Calculated properties

gaseous TiHF, name: fluorohydridotitanium | PBE0-D3(BJ)//ωB97X-D3(BJ) (remark: not checked against measurements) | vertical IP 7.90 eV | adiabatic IE 7.65 eV | vertical electron affinity 0.62 eV
gaseous In(NMe2)3, name: tris(dimethylamido)indium | PBE0-D3(BJ)//ωB97X-D3(BJ) (remark: not checked against measurements) | vertical IP 7.09 eV | adiabatic IE 6.87 eV | EA (adiabatic) 0.92 eV | E(neutral) − E(anion) at the anion's equilibrium geometry 1.49 eV
gaseous HfOI2, name: diiodooxohafnium | CCSD(T)//ωB97X-D3(BJ) (remark: not checked against measurements) | vertical IP 9.94 eV | adiabatic IE 9.43 eV | EA (adiabatic) 2.29 eV
gaseous Al(NMe3), name: (trimethylamine)aluminium | CCSD(T)//ωB97X-D3(BJ) (remark: not checked against measurements) | vertical IP 4.70 eV | adiabatic IE 4.63 eV
gaseous WS2, name: tungsten disulfide | PBE0-D3(BJ)//ωB97X-D3(BJ) (remark: not checked against measurements; a ground state's spin is unsure) | vertical IP 8.25 eV | adiabatic IE 8.09 eV | vertical electron affinity 2.22 eV | EA (adiabatic) 2.51 eV
gaseous Si(OtBu), name: (tert-butoxo)silicon | B2GP-PLYP-D3(BJ)//ωB97X-D3(BJ) (remark: not checked against measurements) | vertical IP 6.27 eV | adiabatic IE 5.78 eV | vertical electron affinity 0.16 eV | EA (adiabatic) 0.33 eV | E(neutral) − E(anion) at the anion's equilibrium geometry 0.47 eV
gaseous SiMe3(NHMe), name: trimethyl(methylamino)silane | r²SCAN-D4//ωB97X-D3(BJ) (remark: not checked against measurements) | vertical IP 8.17 eV | adiabatic IE 7.74 eV
gaseous Ni(CO)2(NCMe), name: (acetonitrile)dicarbonylnickel | B2GP-PLYP-D3(BJ)//ωB97X-D3(BJ) (remark: not checked against measurements; the double hybrid and the other functionals disagree) | vertical IP 8.55 eV | adiabatic IE 8.19 eV
gaseous SbBr, name: antimony monobromide | CCSD(T)//ωB97X-D3(BJ) (remark: not checked against measurements) | vertical IP 8.25 eV | adiabatic IE 8.23 eV | vertical electron affinity 1.43 eV | EA (adiabatic) 1.58 eV | E(neutral) − E(anion) at the anion's equilibrium geometry 1.62 eV
gaseous Ta(NEt)Br3, name: tribromo(ethylimido)tantalum | B2GP-PLYP-D3(BJ)//ωB97X-D3(BJ) (remark: not checked against measurements) | vertical IP 9.72 eV | adiabatic IE 9.21 eV | vertical electron affinity 0.80 eV | EA (adiabatic) 1.17 eV | E(neutral) − E(anion) at the anion's equilibrium geometry 1.59 eV
gaseous SbF2, name: antimony difluoride | B2GP-PLYP-D3(BJ)//ωB97X-D3(BJ) (remark: not checked against measurements) | vertical IP 8.71 eV | adiabatic IE 8.63 eV | vertical electron affinity 1.16 eV | EA (adiabatic) 1.34 eV | E(neutral) − E(anion) at the anion's equilibrium geometry 1.44 eV
gaseous BF(OH)2, name: fluorodihydroxyborane | r²SCAN-D4//ωB97X-D3(BJ) (remark: not checked against measurements) | vertical IP 12.26 eV | adiabatic IE 11.74 eV
gaseous Si(nBu)F2, name: butyldifluorosilicon | PBE0-D3(BJ)//ωB97X-D3(BJ) (remark: not checked against measurements) | vertical IP 8.50 eV | adiabatic IE 6.97 eV | vertical electron affinity 0.81 eV | E(neutral) − E(anion) at the anion's equilibrium geometry 2.08 eV
gaseous CF2, name: difluorocarbene | PBE0-D3(BJ)//ωB97X-D3(BJ) | vertical IP 12.01 eV | adiabatic IE 11.13 eV
gaseous TiCl3(NHtBu), name: (tert-butylamido)trichlorotitanium | B2GP-PLYP-D3(BJ)//ωB97X-D3(BJ) (remark: not checked against measurements) | vertical IP 9.57 eV | vertical electron affinity 1.42 eV | EA (adiabatic) 1.95 eV | E(neutral) − E(anion) at the anion's equilibrium geometry 2.30 eV
gaseous Si(NMe2)2, name: bis(dimethylamido)silicon | PBE0-D3(BJ)//ωB97X-D3(BJ) (remark: not checked against measurements) | vertical IP 7.54 eV | adiabatic IE 7.34 eV
gaseous TiF3(OH), name: trifluoro(hydroxo)titanium | CCSD(T)//ωB97X-D3(BJ) (remark: not checked against measurements) | vertical IP 13.19 eV | adiabatic IE 12.16 eV | vertical electron affinity 0.29 eV | EA (adiabatic) 1.25 eV
gaseous Sb(vinyl), name: vinylantimony | r²SCAN-D4//ωB97X-D3(BJ) (remark: not checked against measurements) | vertical IP 7.95 eV | adiabatic IE 7.94 eV | vertical electron affinity 1.12 eV | EA (adiabatic) 1.19 eV | E(neutral) − E(anion) at the anion's equilibrium geometry 1.18 eV
gaseous AlCl3(AsH3), name: (arsine)trichloroaluminium | CCSD(T)//ωB97X-D3(BJ) (remark: not checked against measurements) | vertical IP 11.14 eV | EA (adiabatic) 0.87 eV | E(neutral) − E(anion) at the anion's equilibrium geometry 2.30 eV
gaseous TaO(NH2)3, name: triamidooxotantalum | CCSD(T)//ωB97X-D3(BJ) (remark: not checked against measurements) | vertical IP 9.10 eV | adiabatic IE 8.98 eV
gaseous SnCl3(OEt), name: trichloro(ethoxo)tin | ωB97M-V//ωB97X-D3(BJ) (remark: not checked against measurements) | vertical IP 10.64 eV | vertical electron affinity 0.80 eV | EA (adiabatic) 2.21 eV | E(neutral) − E(anion) at the anion's equilibrium geometry 3.52 eV
gaseous Ni(OMe), name: methoxonickel | B2GP-PLYP-D3(BJ)//ωB97X-D3(BJ) (remark: not checked against measurements; spin-contaminated; an electronic state is unsure) | vertical IP 7.81 eV | adiabatic IE 7.61 eV | vertical electron affinity 1.12 eV
gaseous SiCpF3, name: (cyclopentadienyl)trifluorosilane | r²SCAN-D4//ωB97X-D3(BJ) (remark: not checked against measurements) | vertical IP 8.85 eV | adiabatic IE 8.47 eV
gaseous SFCl, name: chlorofluorosulfur | ωB97M-V//ωB97X-D3(BJ) (remark: not checked against measurements) | vertical IP 9.84 eV | E(neutral) − E(anion) at the anion's equilibrium geometry 3.69 eV